CaLa4Y (P4/mmm), (101) surface, 10.7 Å film by r2SCAN+SOC (remark: doubtful: it includes the strain energy of another functional's geometry) -> E_surf 0.8 J m⁻²
Y2ZrIr3 (P63/mmc), (10-10) surface, 14.6 Å film by HSEsol (remark: doubtful: it includes the strain energy of another functional's geometry) -> E_surf 2.0 J m⁻²
Ga₂Y₄N(001) slab (#139), 14.8 Å thin film by DFT-HSE06 (remark: doubtful: it includes the strain energy of another functional's geometry) -> E_surf 0.7 J m⁻²
MnO2 (Fd-3m), (001) surface, 8.0 Å film by DFT-PBEsol (remark: not the ground state) -> E_surf 1.1 J m⁻²
CdBaOPo(112̄0) slab (#186), 4.5 Å thin film by DFT-r2SCAN -> E_surf 0.3 J m⁻²
AgBa₂SbO₆(100) slab (#87), 11.2 Å thin film by vdW-DF-cx (remark: doubtful: it includes the strain energy of another functional's geometry) -> E_surf 1.2 J m⁻²
Al4P2AsSb (P3m1), (11-20) surface, 4.0 Å film by DFT-HSE06 -> E_surf 0.6 J m⁻²
Rh₃Ir(110) slab (#47), 10.9 Å thin film by DFT-PBEsol -> E_surf 2.5 J m⁻²
Sn₂Ti₂Sc₂O(100) slab (#139), 8.2 Å thin film by DFT-HSE06 (remark: doubtful: it includes the strain energy of another functional's geometry) -> E_surf 1.4 J m⁻²
Sn₂Pb₂MgS₅(112̄0) slab (#160), 6.0 Å thin film by DFT-HSE06 -> E_surf 0.4 J m⁻²
HgPb₂O₂Cl₂(110) slab (#12), 7.3 Å thin film by PET-MAD-S 1.6 (machine-learned potential) -> E_surf 0.3 J m⁻²
BiRhO3 (Pnma), (001) surface, 5.3 Å film by MACE-MPA-0 (machine-learned potential) -> E_surf 0.7 J m⁻²
NaAg4Cl5 (I4/mmm), (100) surface, 5.8 Å film by PET-MAD-S 1.6+D3(BJ) (machine-learned potential) (remark: doubtful: the cells may differ in a second way, such as a distortion that only some of them made, so their differences needn't come from the stated change) -> E_surf 0.6 J m⁻²
CuNbSe₂(112̄0) slab (#186), 3.5 Å thin film by DFT-HSE06 (remark: doubtful: it includes the strain energy of another functional's geometry) -> E_surf 0.9 J m⁻²
Pt₄Rh₄Mo(100) slab (#139), 12.2 Å thin film by MACE-MPA-0 (machine-learned potential) -> E_surf 2.2 J m⁻²
CuAg₄(110) slab (#129), 8.1 Å thin film by EAM (force field) -> E_surf 1.0 J m⁻²
VCuRb₂S₄(010) slab (#70), 16.6 Å thin film by r2SCAN+D3(BJ)-ATM -> E_surf 0.4 J m⁻²
Hf5Rh4Zn (P4/mmm), (101) surface, 12.9 Å film by MACE-MPA-0 (machine-learned potential) -> E_surf 1.9 J m⁻²
InAu₃Sc₄(112̄0) slab (#166), 4.8 Å thin film by PET-MAD-S 1.6 (machine-learned potential) -> E_surf 1.2 J m⁻²
Al₃GaP₂Sb₂(010) slab (#8), 10.3 Å thin film by DFT-r2SCAN -> E_surf 0.7 J m⁻²
AuGaTe3 (P-1), (110) surface, 13.3 Å film by DFT-r2SCAN (remark: doubtful: it includes the strain energy of another functional's geometry) -> E_surf 0.4 J m⁻²
Zn₃MgTe₄(112̄0) slab (#156), 8.7 Å thin film by DFT-HSE06 -> E_surf 0.2 J m⁻²
KAuS3 (C2/c), (001) surface, 13.8 Å film by AM05 (remark: doubtful: it includes the strain energy of another functional's geometry) -> E_surf 0.1 J m⁻²
Ir₄Mn(110) slab (#87), 12.7 Å thin film by DFT (LDA) (remark: not the ground state; doubtful: it includes the strain energy of another functional's geometry) -> E_surf 3.7 J m⁻²
PtSnO₄(100) slab (#65), 16.3 Å thin film by DFT-HSE06 (remark: doubtful: it includes the strain energy of another functional's geometry) -> E_surf 1.8 J m⁻²
NiZr₂S₄(010) slab (#8), 9.1 Å thin film by DFT-PBEsol -> E_surf 1.0 J m⁻²
Ag₂PtY(100) slab (#139), 6.0 Å thin film by N12 (remark: doubtful: it includes the strain energy of another functional's geometry) -> E_surf 1.5 J m⁻²
Mo₃Ta(001) slab (#129), 12.7 Å thin film by r2SCAN+SOC (remark: doubtful: it includes the strain energy of another functional's geometry) -> E_surf 4.0 J m⁻²
SnInZr(001) slab (#63), 10.4 Å thin film by DFT-PBEsol -> E_surf 1.3 J m⁻²
CuAu₄Pd₃(010) slab (#12), 4.0 Å thin film by r2SCAN+SOC (remark: doubtful: it includes the strain energy of another functional's geometry) -> E_surf 1.5 J m⁻²
InTi₂N(112̄0) slab (#160), 6.1 Å thin film by r2SCAN+SOC (remark: doubtful: it includes the strain energy of another functional's geometry) -> E_surf 1.9 J m⁻²
Ba3Ge4 (Immm), (100) surface, 6.4 Å film by DFT-PBEsol -> E_surf 0.6 J m⁻²